First-principles data

BaAgSb, (100) film, about 7 Å thick (on the ordered crystal's own axes), with Li for the outermost Ag; hybrid DFT (HSE06); WF 3.3 eV
tetragonal CuNbRu (I4mm), (110) facet, 6.8 Å thin film; BEEF-vdW; density of electronic states g(E) within roughly 0.2 eV on either side of the Fermi level 0.831 states/eV per atom
AlSi6CGe6 (P1), far pair; DFT (r2SCAN) (remark: doubtful); E(pair) − E(isolated defects) -0.089 eV
tetragonal BaBi₄Mg₂Sr (I4mm), Sb_Bi center (site 2 of 3), sublattice concentration 1/20; hybrid DFT (HSE06) (remark: doubtful: it includes the strain energy of another functional's geometry); energy of substitution -0.3 eV
Mg2Cd3Te5 (Cm), V substituting for Cd (site 1 of 2), 1 in 9; DFT (r2SCAN); net spin magnetic moment per cell 3 μ_B; largest atomic spin magnetic moment 2.685 μ_B
triclinic CaN₆Sc₂Zr₃ (P1̄), Bi_Zr center (site 2 of 2), sublattice concentration 1/9; DFT (LDA); density of electronic states g(E) within roughly 0.4 eV on either side of the Fermi level 0.191 states/eV per atom
monoclinic HfIr₁₀Ta₅ (P2/m); DFT (LDA) (remark: doubtful: it includes the strain energy of another functional's geometry); mixing energy relative to Hf₃Ir₅ and Ta₃Ir₅ in the Pbam structure 18.39 meV atom⁻¹
AlGaPAs (I-4m2); hybrid DFT (HSE06) (remark: doubtful: it includes the strain energy of another functional's geometry); mixing energy relative to Al₂PAs and Ga₂PAs in the P4/mmm structure 4.498 meV atom⁻¹
tetragonal tantalum monophosphide (I4₁md), S_P center, sublattice concentration 1/18; hybrid DFT (HSE06); computed E_gap (HOMO-LUMO) 0.000 eV
cubic AuCuGaSc (F4̄3m); DFT-PBEsol (remark: without LO-TO splitting); highest phonon wavenumber at q = 0 (without LO–TO splitting) 232 cm-1
tetragonal Co₃MoTi₄ (P4/mmm), Zr_Ti center (next to 4 Co, 4 Mo and 6 Ti), sublattice concentration 1/16; DFT-PBEsol; energy of substitution 0.6 eV
CaPtCuGa2 (I-4m2); PET-OMAD-S (machine-learned potential); Hill shear modulus 18.65 GPa; VRH Young's modulus 51.99 GPa; C11 103.1 GPa; C12 52.37 GPa; C13 84.83 GPa; C33 132.0 GPa
Rb8SeSTe2 (P2/m); DFT (r2SCAN); avg. distance from Se to its 8 NNs 3.525 Å; avg. distance from S to its 8 NNs 3.460 Å
Fe5Co3Pd2 (P4/mmm), (101) surface, 8.1 Å film; DFT-PBEsol; computed band gap 0.0 eV
CdHg3Se3Te (R3m), S substituting for Te, 1 in 4; hybrid DFT (HSE06); computed E_gap (HOMO-LUMO) 0.199 eV
TaRu3Co2Al4 (Amm2), (010) surface, 8.4 Å film; PET-OMat-S (machine-learned potential); specific surface energy 2.2 J/m²